Computed values

B1WC run on Ba2AlTaO6 (space group Fm-3m) finished: calculated VBM–CBM gap = 5.07 eV
r²SCAN run on Li3Sc3Ag3Al2Ga (space group Imm2, orthorhombic), (001) in-plane biaxial strain of -0.5% finished: calculated VBM–CBM gap = 0.00 eV